Calculated properties

| Formula | Case | Method | Remark | q(EF = E_VBM), 4H-SiC [e] | q at EF = E_CBM (4H-SiC) [e] |
|---|---|---|---|---|---|
| interstitial H near SiO2 on the (0001) and (000-1) faces of 4H-SiC | 7.0 Å into the 4H-SiC from interface 2, the C face, (000-1), of 4H-SiC against SiO2, bonded to 1 C + 1 Si at charge +1, bonded to 4 Si at charge -1 | HSE06 hybrid DFT | one site in one model; shallow levels aren't counted | 1 | -1 |